First-principles data

Compound & Symmetry & System & Functional & Result \\
\hline
ordered Mg0.5Zn0.5Se & R3m, #160 & (11-20) slab, film thickness 8.1 Å & DFT (PBEsol) & electron affinity 3.58 eV \\
EuO & Fm-3m & neutral O vacancy, 32-atom cell, O-rich & MACE-MPA-0 (machine-learned potential) & defect formation energy 6.31 eV \\
bcc vanadium & - & - & DFT (PBEsol) & density of states within about 0.4 eV of the Fermi level 1.630 states/eV per atom \\
rock-salt tin arsenide & Fm-3m, #225 & neutral Sn on the As site (SnAs), in the arsenic-rich limit, using a cell of 32 atoms & PET-OMat-S (machine-learned potential) & defect formation energy 0.53 eV \\